Simulation summary

HSE06@PBE predicts that LaP₃O₈ (No. 8) has a calculated direct band gap of 6.996 eV.

GGA-PBE predicts that MgCu₃O₄ (No. 215) (at 16 gigapascals) has an average DOS within approximately ±0.2 eV of the Fermi level of 0.856 states/eV per atom, a degree of spin polarisation around E_F of -25.92 % and a maximum local spin moment of 0.474 μB.

GGA-PBEsol predicts that SrPbAl₄Te₈ (No. 89) has a calculated energy gap of 1.43 eV.

GGA-PBE predicts that BiFeO₂S (No. 99) has a maximum local spin moment of 3.385 μB.

rev-vdW-DF2 predicts that ruthenium tetraoxide (No. 15) (uniaxial strain ∥ [001]: +1.6%, transverse dimensions constant) has an E_strain of -0.096 meV atom⁻¹ and a uniaxial normal stress (compression negative) of 0.325 GPa.

LDA predicts that CuCd (No. 221) (remark: doubtful) has an average v_F of 13.64 10⁵ m/s.

GGA-PBEsol gives lanthanum oxide iodide (No. 129) a lowest ω_opt(Γ) (< 0 if imaginary) of 59.28 cm^-1, an average electronic part of the relative permittivity of 4.939, a long-wavelength refractive index n_∞ averaged over polarisation directions of 2.222 and an optical birefringence (extraordinary minus ordinary) of -0.162.

LDA gives Ga2Al5As5Sb2 (R3m) a formation energy per atom of -0.36 eV/atom.